r²SCAN run on orthorhombic Hf₃BN₂ in Immm, no. 71, (001) biaxial strain, ε_∥ = -2.25%, ε_⊥ = 0 finished: calculated energy gap = 0.0 eV